Calculated properties

formula, symmetry, functional, computed VBM–CBM gap [eV]
ZnGa4ON4, R3m, HSE06, 2.6
Li5Nb5Rh5Tl2In3, No. 160, HSE06, 1.2
NbMoO4, No. 113, r2SCAN+U, 1.6
Mn2MoGe, No. 139, r2SCAN+rVV10, 0.0
ZnGe7As2, No. 119, HSE06, 0.2
AsTe2, No. 5, HSE06, 0.6
NiPtP4, No. 14, HSE06, 0.3
LiSiBS4, No. 82, HSE06, 4.1
Pb2SnGeTe4, No. 8, HSE06, 0.8
CsAu3Ga4, No. 123, r2SCAN+rVV10, 0.0
Cd2AsI, No. 156, HSE06, 0.5
AlB, No. 166, r2SCAN, 0.0